DFT results

Crystal & Space group & Functional & E$_{f}$ [eV/atom] & experimental value \\
\hline
Cd4 Mn1 S5 & R3m, no. 160 & r2SCAN meta-GGA & -0.86 & - \\
loellingite iron diarsenide & - & r2SCAN meta-GGA & -0.13 & formation enthalpy = -44 kJ/mol (orthorhombic) \\
Ag2 Cu1 Te4 V1 & P$\bar{4}$2m, no. 111 & r2SCAN+rVV10 & -0.20 & - \\
As3 Ca1 & P$\bar{1}$, no. 2 & r2SCAN meta-GGA & -0.68 & - \\
Ca2BiF & Cmcm & r2SCAN+rVV10 & -2.29 & - \\
NbBO4 & I41/amd & r2SCAN+rVV10 & -2.86 & - \\
O4 Sc1 Y1 & Cm, no. 8 & r2SCAN meta-GGA & -3.15 & - \\
Ti3Bi & Cmcm & r2SCAN meta-GGA & -0.15 & - \\
cupromolybdite (Cu$_{3}$Mo$_{2}$O$_{9}$) & - & r2SCAN meta-GGA & -1.51 & - \\
Cr1 Ni1 P1 & Pnma, no. 62 & r2SCAN meta-GGA & -0.61 & - \\
Au2 Nb3 & I4/mmm, no. 139 & r2SCAN meta-GGA & -0.19 & - \\
PdCdSb & F-43m & r2SCAN meta-GGA & -0.37 & - \\
BaBS3 & P21/c & r2SCAN meta-GGA & -1.28 & - \\
1T-Li$_{2}$NiO$_{2}$ & - & r2SCAN+U & -1.71 & - \\
Mg1 O6 Sr2 Te1 & C2/m, no. 12 & r2SCAN meta-GGA & -2.55 & - \\
CaMnGe2O6 & C2/c & r2SCAN+U & -2.33 & - \\